Computed values

According to DD-r2SCANH with spin-orbit coupling, tetragonal ordered Cd₀.₂Zn₀.₈Se [#119] has a lowest direct band-to-band transition energy minus band gap in DD-r2SCANH of 0.00 eV.
According to DD-r2SCANH with spin-orbit coupling, cubic perovskite strontium metagermanate has a lowest direct band-to-band transition energy minus band gap in DD-r2SCANH of 0.69 eV.
According to DD-r2SCANH with spin-orbit coupling, tetragonal ordered CdTe₀.₈S₀.₂ [#82] has a lowest direct band-to-band transition energy minus band gap in DD-r2SCANH of 0.00 eV.
According to DD-r2SCANH with spin-orbit coupling, orthorhombic SrTiSi₂O₇ [#63] has a lowest direct band-to-band transition energy minus band gap in DD-r2SCANH of 0.08 eV.
According to DD-r2SCANH with spin-orbit coupling, rhombohedral CdAlSbS [#160] has a lowest direct band-to-band transition energy minus band gap in DD-r2SCANH of 0.00 eV.
At the DD-r2SCANH with spin-orbit coupling level, defect chalcopyrite cadmium gallium telluride shows a lowest direct band-to-band transition energy minus band gap in DD-r2SCANH of 0.34 eV.
According to DD-r2SCANH with spin-orbit coupling, tetragonal SrAg₂GeS₄ [#121] has a lowest direct band-to-band transition energy minus band gap in DD-r2SCANH of 0.48 eV.
At the DD-r2SCANH with spin-orbit coupling level, cubic ordered Hg₀.₇₅Zn₀.₂₅S [#215] shows a lowest direct band-to-band transition energy minus band gap in DD-r2SCANH of 0.00 eV.